DFT results

rhombohedral BaAg₂Al in R-3m, no. 166 / PBEsol / bulk modulus 46 GPa